Q: What does the RPA on a reaction (on r2SCAN's orbitals, with some energies from r2SCAN) give for monoclinic TaNi2Pd (P21/m) (reaction: uptake_O2) (remark: from its rivals)?
A: The −ΔE_RPA for O2 uptake is 7.66 eV per molecule.

Task: estimate the the RPA on a reaction (on r2SCAN's orbitals) result for hexagonal CaPt (P63/mmc) (reaction: uptake_O2).
Answer: −ΔE_RPA for O2 uptake 11.47 eV per molecule